ωB97M-V//ωB97X-D3(BJ) run on gaseous OsF2⁺, sextet, cation of: osmium difluoride (remark: the doublet is spin-contaminated, so the true gap may differ much) finished: sextet-to-doublet electronic energy change = 0.50 eV